DFT results

Within DFT-PBEsol, Hf3O8Ti in Amm2, orthorhombic (remark: doubtful) is found to have a mean electron effective mass of 1.40 m_e. ferroelectric orthorhombic O2Zr (under biaxial strain of +1% in the (100) plane) was studied in DFT-PBEsol (remark: doubtful), where its mean electron effective mass equals 1.66 m_e. CrMoO6 in Amm2, orthorhombic (under biaxial strain of +2.4% in the (001) plane) was studied in DFT-PBEsol (remark: doubtful), where its mean electron effective mass equals 1.14 m_e. Within DFT-PBEsol, In4Ga3AlN8 in P-4 (+3% biaxial strain in the (001) plane, other dimensions held) is found to have a mean electron effective mass of 0.05 m_e.